First-principles data

YCr2O6 [P-31m], (10-11) surface, 12.7 Å film by GGA-PBEsol → density of states within about 0.2 eV of the Fermi level 0.390 states/eV per atom, spin polarisation near the Fermi level 99.17 %, largest spin moment on one atom 1.600 μB
(11-20)-oriented Mg2Pd4AuBi surface [R-3m], 11.3 Å film by HSE12s → density of states within about 0.2 eV of the Fermi level 0.333 states/eV per atom
(101)-oriented Rb2TeCl6 surface [I4/m], 11.8 Å film by r2SCAN meta-GGA → surface energy 0.08 J/m2
(110)-oriented TaNbWRu surface [F-43m], 4.5 Å film by HSE06 hybrid DFT → density of states within about 0.2 eV of the Fermi level 0.766 states/eV per atom